Computed values

a-InGaZnO4 (cooling rate 270 K/ps), Zn atom (bonded to 4 O at 1.97 to 2.06 Å), no defects, quench #4 | LAK on r²SCAN geometries (remark: such values missed their lab check; a learned potential made the glass) | quadrupole coupling C_Q of ⁶⁷Zn 17.5 MHz